DD-PBE0 on HSE06 geometries run on Si-I, interstitial Al atom (Alᵢ), charge +2, spin 1/2, about Td symmetry, nucleus: Si with 4 Si at 2.36 to 2.43 Å and 1 Al at 2.77 Å, 2.77 Å from the atom with the most spin, mean of 6 alike (remark: the isotropic part lacks core polarization) finished: isotropic ²⁹Si hyperfine coupling a = -23.4 MHz, axial ²⁹Si hyperfine coupling b (A∥ = a + 2b) = -1.04 MHz